DFT results

According to rev-vdW-DF2//r2SCAN+rVV10, a full inhibitor layer of 2,2,6,6-tetramethyl-3,5-heptanedione (enol) (bound by Hthd → C11H19O2* + ½ H2) on clean (110) facet of W (A = 1.48 nm², θ = 1.3 molecules nm⁻²) (remark: r2SCAN+rVV10 missed its lab check on layers' densities and losses; this form may be reached only by further steps) has a mean ΔE<sub>rxn</sub> per molecule of -3.22 eV and a reaction energy for reinstating the most weakly bound molecule in the layer of -3.24 eV. At the rev-vdW-DF2//r2SCAN+rVV10 level, a full inhibitor layer of trichloro(propyl)silane (bound by Si(nPr)Cl3 + H* → SiC3H7Cl2* + HCl) on amorphous Si<sub>3</sub>N<sub>4</sub> film surface with NH<sub>2</sub> and NH site densities of 4.3 and 4.3 nm⁻², respectively (A = 1.16 nm², θ = 2.6 molecules nm⁻²) (remark: r2SCAN+rVV10 missed its lab check on layers' densities and losses; one patch of a glass that a learned potential made; sensitive to the site; the slab has a lower form) shows a mean ΔE<sub>rxn</sub> per molecule of -0.20 eV and a reaction energy for reinstating the most weakly bound molecule in the layer of 0.01 eV. At the r2SCAN+rVV10 level, a full inhibitor layer of (dimethylamino)trimethylsilane (bound by SiMe3(NMe2) + H* → SiC3H9* + C2H7N) on wurtzite-phase ZnO(0001) hydroxylated to a coverage of 5.6 bridge-bonded OH per nm² (A = 1.44 nm², θ = 2.8 molecules nm⁻²) (remark: this method missed its lab check on layers' densities and losses; this layer may not form) shows a mean ΔE<sub>rxn</sub> per molecule of -1.13 eV and a reaction energy for reinstating the most weakly bound molecule in the layer of -1.23 eV. According to r2SCAN+rVV10, a full inhibitor layer of aniline (bound by aniline → C6H6N* + H*) on bare amorphous Al2O3 (1.11 nm² cell, 2.7 molecules per nm²) (remark: this method missed its lab check on layers' densities and losses; one patch of a glass that a learned potential made) has a mean ΔE<sub>rxn</sub> per molecule of -1.53 eV and a reaction energy for reinstating the most weakly bound molecule in the layer of -1.33 eV.